We ran DD-PBE0 on HSE06 geometries on a Ti-for-Hf substitution in HfO₂ (hafnium oxide) (space group Pca2₁) (charge -1, spin 1/2, about C1 symmetry, nucleus: O with 3 Hf at 2.09 to 2.20 Å and 1 Ti at 2.18 Å, 2.18 Å from the atom with the most spin) (remark: the electron may be partly the host's own) and found that its ¹⁷O isotropic hyperfine coupling constant is 1.77 MHz, its electron–nuclear dipolar coupling constant T for ¹⁷O (A∥ = A_iso + 2T) is -2.08 MHz, its ¹⁷O quadrupole coupling constant is -1.54 MHz and its N↑ − N↓ in the atom's Voronoi cell is 0.013 electrons.
When a Sc-for-Zr substitution paired with a Ta-for-Zr substitution in monoclinic ZrO₂ (charge +1, spin 1/2, about C1 symmetry, nucleus: O with 3 Zr at 2.06 to 2.16 Å, 2.75 Å from the atom with the most spin) is calculated with PBEsol on HSE06 geometries, the ¹⁷O isotropic hyperfine coupling constant is -4.41 MHz, the electron–nuclear dipolar coupling constant T for ¹⁷O (A∥ = A_iso + 2T) is -9.44 MHz, the ¹⁷O quadrupole coupling constant is 0.86 MHz and the N↑ − N↓ in the atom's Voronoi cell is 0.060 electrons.
We ran DFT-HSE06 on C on Al's site next to La on Al's site in α-Al2O3 (space group R-3c) (charge 0, spin 1/2, about C1 symmetry, nucleus: O with 1 C at 1.34 Å and 2 Al at 1.90 to 2.05 Å, 1.34 Å from the atom with the most spin) and found that its ¹⁷O isotropic hyperfine coupling constant is -36.2 MHz, its electron–nuclear dipolar coupling constant T for ¹⁷O (A∥ = A_iso + 2T) is -13.5 MHz, its ¹⁷O quadrupole coupling constant is -8.07 MHz, its ηQ is 0.60, its N↑ − N↓ in the atom's Voronoi cell is 0.069 electrons and its PAW-sphere s spin population of the atom is 0.004 electrons.